{"formula": "clean Si(111) 2×2 adatom reconstruction", "case": "band of the scissor of PH2 bonded to Si (one mode per cell) at the reacting site after the step PH3(g) → PH2* + H* (at an adatom and the nearest rest atom (bare Si and bare Si)), 1.5 nm² cell", "xc": "rev-vdW-DF2", "remark": "not checked against measurements; the product may have lower forms", "infrared intensity (per cell, field normal to the surface) [km/mol]": 1.3}